Within ωB97X-D3(BJ), the saddle point for the gas-phase Ta(CH3)2Cl3 + HCl → Ta(CH3)Cl4 + CH4 protonolysis reaction (singlet path) is found to have a Ta-C distance (breaking bond) of 2.28 Å, a Ta-C Mayer bond order (breaking bond) of 0.84, a H-Cl distance (breaking bond) of 1.40 Å, a H-Cl Mayer bond order (breaking bond) of 0.69, a Ta-Cl distance (forming bond) of 2.78 Å and a Ta-Cl Mayer bond order (forming bond) of 0.41.
A Ga atom (bonded to 5 O at 1.87 to 2.34 Å) in amorphous In-Ga oxide (In:Ga = 1:2) (defect-free, quenched sample 5) was studied in r2SCAN with semicore states (remark: such values missed their lab check; a learned potential made the glass), where its quadrupole coupling C_Q of ⁷¹Ga equals -14.2 MHz.
A substitutional Ge impurity at the Al site adjacent to a substitutional La impurity at the Al site in corundum (aluminum(III) oxide) (charge 0, spin 1/2, about C1 symmetry, nucleus: O with 3 Al at 1.82 to 1.97 Å and 1 Ge at 1.96 Å, 1.96 Å from the atom with the most spin) was studied in PBEsol on HSE06 geometries (remark: this charge is never the stable one), where its isotropic ¹⁷O hyperfine coupling a equals -103 MHz, its axial ¹⁷O hyperfine coupling b (A∥ = a + 2b) equals -17.9 MHz, its quadrupole coupling eQVzz/h of ¹⁷O equals 2.42 MHz and its net spin on the atom (in its Voronoi cell) equals 0.112 electrons.
hexafluorobutadiene adsorbed on Ge(100)-(2×1), with one OH and one H on each dimer, and every OH on the same side of the row (coverage 0.78 per nm², reacted: C4HOF6 (with OH from the surface, on Ge)) was studied in ωB97M-V//r2SCAN+rVV10 (remark: not checked against measurements; other products may be lower), where its reactive adsorption energy from the gas (negative if exothermic) equals -1.72 eV.
Within r2SCAN ΔSCF on r2SCAN+rVV10 geometries, a Cl atom (in ClMoO2; bonded to Mo, and to Zn of the surface) of reacted MoO2Cl2 (split into ClMoO2 (on O and Zn) and Cl (on Zn)) on clean wz-ZnO(10-10) surface (coverage 0.75 per nm²) (remark: not checked against measurements; other products may be lower) is found to have a core-level Cl 2p3/2 binding-energy shift (relative to Cl bonded to Mo in gaseous MoO2Cl2) of -2.69 eV, an initial-state part of the Cl 2p3/2 shift (relative to Cl bonded to Mo in gaseous MoO2Cl2) of -1.41 eV and a final-state (screening) part of the Cl 2p3/2 shift (relative to Cl bonded to Mo in gaseous MoO2Cl2) of -1.28 eV.
gaseous In(CH3O)2F was studied in ωB97X-D3(BJ), where its dipole moment equals 0.17 D.
Within DFT (r2SCAN), monoclinic (P21/c) Hf0.5Zr0.5O2 with La on 6.25% of the cation sites and W on 3.12% of the cation sites (stress-free, one quasi-random Zr15Hf14La2WO64 cell) (remark: not checked against measurements) is found to have a shortest edge of the pseudocubic cell of 5.177 Å, a middle edge of the pseudocubic cell of 5.223 Å and a longest edge of the pseudocubic cell of 5.365 Å.
the reaction Si3H8* + F* → SiH3SiH2SiH2* + HF* on Ru/Si-terminated CsCl-type RuSi(110) precovered with 12.3 F per nm² (0.97 nm² cell) was studied in rev-vdW-DF2 (remark: this method missed its lab check on clean surfaces' barriers; the surface itself rearranges; the layer rearranges into a lower form than its reference; an adsorbed state may be short-lived; it may split as it lands; the layer has a lower arrangement that the search missed; the barrier may be too high, as the path starts above the reactants' lowest state; may include a further rebuilding of the surface), where its activation barrier from the separately adsorbed reactants equals 1.69 eV.
An O atom (bonded to 1 Ga and 2 Zn; 3.36 Å from the defect) at interstitial H (charge -1; as H on metal; nearest metals Zn at 1.7 Å, Ga at 1.7 Å, Zn at 2.7 Å, Zn at 3.0 Å and Zn at 3.1 Å) in amorphous Ga-Zn oxide (Ga:Zn = 1:2) was studied in LAK on r2SCAN geometries (remark: such values missed their lab check; a learned potential made the glass; usually not the lowest form at this charge), where its quadrupole coupling C_Q of ¹⁷O equals 4.94 MHz.
Migration of the Fe(N)–Vac(N) pair in AlTiN2 (space group I41/amd) (an ordered alloy) was studied in optB86b-vdW on r2SCAN geometries (remark: not checked against measurements; a lower path may be missing; activation energies built on it missed their lab check), where its migration barrier (in all three dimensions) equals 3.26 eV and its top of the highest hop in which the guest moves (above the lowest guest-vacancy pair) equals 3.26 eV.
Within PBE0-D3(BJ)//ωB97X-D3(BJ), the gas-phase reaction of TaI5 with (CH3)2NNH2 to form Ta(CH3N(CH3)NH)I4 by proton transfer and HI elimination (remark: the same calculation in ωB97M-V missed its lab check on activation energies) is found to have a transition-state enthalpy at 298 K (relative to the separated reactants, singlet path, step 2 of 2) of -41.9 kJ/mol.
Within RPBE//rev-vdW-DF2, the reaction SiClF* → SiCl* + F* on Mo/Si-terminated tetragonal MoSi2(110) (remark: not checked against measurements) is found to have a reaction energy (each species adsorbed separately) of 0.21 eV.
Within detailed balance with unit sticking on optB88-vdW//rev-vdW-DF2, Al(C2H5)3 adsorbed on Al/Cu-terminated θ-CuAl2(101) (remark: the same calculation in rev-vdW-DF2 missed its lab check on binding energies; some starts fell apart, so it may be short-lived) is found to have a log10 of the desorption rate constant in s⁻¹ (200 °C) of 5.5, a log10 of the desorption rate constant in s⁻¹ (300 °C) of 7.6 and a log10 of the desorption rate constant in s⁻¹ (400 °C) of 9.1.
Within r2SCAN+rVV10, (CH3)2CHOH adsorbed on pristine Pd(111) (coverage 0.95 per nm², intact) (remark: this method missed its lab check) is found to have an adsorption energy (negative if bound) of -0.95 eV.
an Sn atom occupying an Ta site in amorphous Ta4N (mean over sites) was studied in RPBE on r2SCAN geometries (remark: not checked against measurements; a learned potential made the glass), where its substitution energy (against bulk Sn and bulk Ta) equals 1.38 eV.
Within ωB97M-V/C-PCM//B3LYP-D4, water-induced Zr–O bond scission in aqueous Zr(OH)3-OZr(OH)3 (a molecular model of ZrO2) (4 further explicit waters, in pure water, hydrolysis) (remark: this method missed its lab check; the metal has fewer neighbors than in many solids, so may react far more easily than its film; the metal may hold too few waters; ωB97M-V's barriers on metals are below measured ones; forms with a further bridge, which can be much lower, were left out) is found to have a Gibbs energy barrier at 25 °C (largest rise from the reactants or any minimum reached first) of 59.0 kJ/mol and a log10 of the Eyring rate per bond in s⁻¹ (25 °C, in pure water) of 2.5.
Within r2SCAN+rVV10 on rev-vdW-DF2 geometries, an ordered monolayer of the thiol C6H5F9S (R-SH → RS* + ½ H2, R = 1H,1H,2H,2H-perfluorohexyl) on bare TiN(100) (3.74 molecules per nm², 2 per cell) (remark: this kind of calculation missed its lab check; such changes were mostly too negative) is found to have a change in work function on coating of 2.71 eV.
Within r2SCAN+rVV10//rev-vdW-DF2, the reaction 1/3 Ru(s) + RuH2(PF3)4(g) → 2/3 Ru2P(s) + 10/3 PF3(g) + 2 HF(g) (remark: this method missed its lab check, putting depositions too far uphill) is found to have a reaction free energy with each gas at 1 bar (200 °C) of -0.18 eV.
Ag migration by the interstitial mechanism in Mo2C (space group Pbcn) (axes a < c < b) was studied in PBEsol on r2SCAN geometries (remark: not checked against measurements), where its migration barrier (along [001]) equals 0.78 eV, its migration barrier (in all three dimensions) equals 2.06 eV and its solution energy at the highest saddle (against bulk Ag) equals 7.62 eV.
CF4 on α-cristobalite SiO2 (101) with 4.9 F per square nanometre (coverage 0.61 per nm², intact) was studied in r2SCAN+rVV10 (remark: not checked against measurements), where its adsorption energy (negative if bound) equals -0.24 eV.
O-site C with added F close to the a-Al2O3/a-InGaZnO4 interface (1.2 Å into the amorphous InGaZnO4 from interface 1) was studied in DFT (r2SCAN) (remark: one site in one model; includes a wider rearrangement of the stack; an unsure charge correction; its depth differs with its charge; not checked against measurements), where its binding energy (positive if bound) relative to interstitial F 6.3 Å into the amorphous InGaZnO4 (Fermi level at the VBM of amorphous InGaZnO4) equals 1.11 eV, its binding energy (positive if bound) relative to interstitial F 6.3 Å into the amorphous InGaZnO4 (Fermi level at mid-gap of amorphous InGaZnO4) equals 1.11 eV and its binding energy (positive if bound) relative to interstitial F 6.3 Å into the amorphous InGaZnO4 (Fermi level at the CBM of amorphous InGaZnO4) equals 1.11 eV.
Sc on Si's site next to a vacancy of C in 4H-SiC (space group P63mc) (on the hexagonal site of C and the quasi-cubic site of Si, net spin 0 μB at charge +1 and 1 μB at charge 0) was studied in hybrid DFT (HSE06), where its mass-weighted displacement ΔQ between the charge states (+1/0) equals 1.40 amu^½ Å and its largest displacement of an atom between the charge states (+1/0) equals 0.12 Å.
the splitting of surface-bound TiI4 into adsorbed TiI3 and one iodine adatom on the aluminum-terminated (110) face of Al3Ti precovered with 17.1 hydrogen atoms per square nanometer (1.4 nm² cell) was studied in rev-vdW-DF2 (remark: the search may have missed a lower arrangement of the layer), where its Ti-I distance in the transition state (breaking bond) equals 3.42 Å, its magnitude of the transition state's imaginary frequency (rigid slab) equals 39 cm-1, its net Bader charge on the adsorbate in the transition state equals -0.50 e and its zero-point correction to the forward barrier equals 0.00 eV.
Within LAK on r2SCAN geometries, an In atom (bonded to 6 O at 2.03 to 2.43 Å) in amorphous In-Ga oxide (In:Ga = 1:5) (defect-free, quenched sample 8) (remark: such values missed their lab check, which had only other elements; a learned potential made the glass) is found to have a quadrupole coupling C_Q of ¹¹⁵In of -306 MHz.
the reaction of CH3C(O)OOH with Si(OH)3(SiH2CH3) in water to give CH3COOH and Si(OH)3(OSiH2CH3) (undissociated molecules at 1 mol/L in pure water, no explicit solvent) was studied in PBE0-D3(BJ)/SMD//B3LYP-D4 (remark: checked against only a few measurements), where its Gibbs energy of reaction at 25 °C equals -534.7 kJ/mol.
Within PBEsol ΔSCF on r2SCAN+rVV10 geometries, a C atom (in C5H7O2; bonded to O and 2 C; one of 2 alike) of reacted acetylacetone (enol) (split into C5H7O2 (on Sn) and H (on O)) on bare rutile SnO2(110) (coverage 0.78 per nm²) (remark: not checked against measurements; other products may be lower; less sure, as electrons probably drifted into a level that the hole pulls down) is found to have a core-level C 1s binding-energy shift (relative to C bonded to O and 2 C in gaseous Hacac, C-O 1.25 Å, C-C 1.43 to 1.50 Å) of -0.14 eV.
A substitutional Bi dopant adjacent to a substitutional C dopant in diamond cubic elemental silicon (charge 0, spin 1/2, about C3v symmetry, nucleus: Si with 3 Si at 2.33 to 2.34 Å and 1 Bi at 2.65 Å, 4.42 Å from the atom with the most spin, mean of 3 alike) was studied in hybrid DFT (HSE06) (remark: the isotropic part lacks core polarization), where its isotropic ²⁹Si hyperfine coupling a equals -23.1 MHz and its axial ²⁹Si hyperfine coupling b (A∥ = a + 2b) equals -8.47 MHz.
The reaction NH3(g) + C2H5* → NH2* + C2H6(g) (exchange with a surface group; the molecule's H atom bonds to the surface group's C atom, and the rest of the molecule stays on the surface) at a surface In atom on otherwise clean InN(10-10) surface (a neighbouring N bears H, 1.61 nm² cell) was studied in rev-vdW-DF2//r2SCAN+rVV10 (remark: not checked against measurements; the barrier may be largely the molecule's release from another site), where its activation barrier (from the adsorbed state) equals 1.50 eV, its transition-state energy (relative to the separated reactants) equals 0.16 eV and its reverse barrier (from the adsorbed products) equals 0.39 eV.
CH3OH* → CH2OH* + H* on Ru(0001) with 1.3 2,3-dimethylbutadiene molecules per nm² preadsorbed (1.59 nm² cell, dmbd: 2,3-dimethylbutadiene) was studied in harmonic transition-state theory on r2SCAN+rVV10//rev-vdW-DF2 (remark: the same calculation in rev-vdW-DF2 missed its lab check on clean surfaces' barriers; any barrier to entering the layer is left out), where its log10 of the reaction probability per collision from the gas (300 °C, if the layer doesn't block it) equals -2.4.
The reaction Si-N + H2S → Si-SH + H-N of one molecule with one Si-N bond in a-Si2N2O (at one 1.73 Å bond picked as typical, with the attacked Si bonded to 1 O and 3 N, and the leaving N to 3 Si at angles of 108° and 111° to the bond) was studied in rev-vdW-DF2 on r2SCAN+rVV10 geometries (remark: not checked against measurements; a learned potential made the glass), where its energy of the molecule beside the bond before it reacts (relative to the free gas and the empty glass) equals 0.09 eV.
Within r2SCAN+rVV10 on rev-vdW-DF2 geometries, an ordered monolayer of the thiol C2H6S (R-SH → RS* + ½ H2, R = ethyl) on clean rhodium (111) surface (remark: this kind of calculation missed its lab check) is found to have a packing density with the lowest energy per molecule (out of 4.02, 4.6 and 5.36) of 4.02 molecules/nm².
Within ωB97X-D3(BJ), the transition state of the gas-phase protolysis Ta(OH)Cl4 + H2O → Ta(OH)2Cl3 + HCl (singlet path) is found to have a Ta-Cl distance (breaking bond) of 2.77 Å, a Ta-Cl Mayer bond order (breaking bond) of 0.41, a H-O distance (breaking bond) of 1.45 Å, a H-O Mayer bond order (breaking bond) of 0.22, a Ta-O distance (forming bond) of 2.02 Å and a Ta-O Mayer bond order (forming bond) of 0.85.